First-principles data

We ran DFT-HSE06 on SnAlAgSe4 in I-4 and found that its net moment is 0.0 μB/atom. We ran DFT-r2SCAN on MgY4GeSi2 in I4/mcm and found that its energy of formation is -0.8 eV/atom. We ran DFT-r2SCAN on the Os3ReTaZrSc2 (201) surface in Pmm2 and found that its surface energy is 2.8 J/m2. We ran r²SCAN+rVV10 on Ga3MoTe5 in P312 and found that its volume is 30 Å³/atom. We ran DFT-r2SCAN on Al2V4CN in P-3m1 and found that its net moment is 0.0 μB/atom. When SnAlNaP2 in R3m is calculated with r²SCAN+rVV10, the bulk modulus is 46 GPa. We ran DFT-r2SCAN on Pt2ZnO6 in P4_2/mnm and found that its volume is 11 Å³/atom. We ran r²SCAN+rVV10 on KLi9Ba17Sc9Ge12Si6 in Pmm2 and found that its energy of formation is -0.6 eV/atom.